crystal; symmetry; case; theory; remark; result
2H-CuInO2; -; N substituting for O; r2SCAN with HSE06 band edges; further charges may be stable; "ε(0/−) − Ev 0.65 eV; Ec − ε(0/−) 1.04 eV"
Cu2CdSiS4; Pmn21; Li on Cd's site; r2SCAN with HSE06 band edges; -; "ε(0/−) − Ev 0.13 eV; Ec − ε(0/−) 2.20 eV"
α-Si3N4; -; missing N atom, site 2a at 0 0 0.29; DD-RSH-CAM; -; "ε(+/0) − Ev 3.31 eV; Ec − ε(+/0) 3.98 eV; ε(0/−) − Ev 3.91 eV; Ec − ε(0/−) 3.39 eV; ε(−/2−) − Ev 5.74 eV; Ec − ε(−/2−) 1.55 eV"
rhombohedral ordered Mg0.5Zn0.5Se; R3m, rhombohedral; Al substituting for Mg; r2SCAN+rVV10 with HSE06 band edges; -; "ε(+/0) − Ev 2.73 eV; Ec − ε(+/0) 0.04 eV"
B-Ta2O5; -; Zr substituting for Ta; r2SCAN with HSE06 band edges; -; "ε(+/0) − Ev 0.79 eV; Ec − ε(+/0) 3.90 eV; ε(0/−) − Ev 0.83 eV; Ec − ε(0/−) 3.86 eV"
orthorhombic Al4SnO7; Pmn2_1, orthorhombic; antisite Al on the Sn sublattice; DD-RSH-CAM; -; "ε(+/0) − Ev 4.16 eV; Ec − ε(+/0) 2.06 eV; ε(0/−) − Ev 5.42 eV; Ec − ε(0/−) 0.80 eV"
Cu2CdSiSeS3; Cm; Li on Cd's site; hybrid DFT (HSE06); -; "ε(0/−) − Ev 0.12 eV; Ec − ε(0/−) 1.97 eV"
ferroelectric orthorhombic HfO2; -; defect pair of Sr substituting for Hf and Ta substituting for Hf; hybrid DFT (HSE06); -; "ε(−/2−) − Ev 4.98 eV; Ec − ε(−/2−) 1.11 eV"